Crystal	Symmetry	Theory	Remark	Direction-averaged hole mass m_h (harmonic mean) [m_0]
ordered Mg₀.₂₅Hg₀.₇₅O	Cmcm, orthorhombic	rev-vdW-DF2	-	4.466
TiPtO₄	I4₁md, tetragonal	LDA	-	1.368
Al₃As₂Sb	P3m1, trigonal	LDA	-	0.232
LaLuY₂O₆	Pm, monoclinic	r2SCAN	doubtful	1.210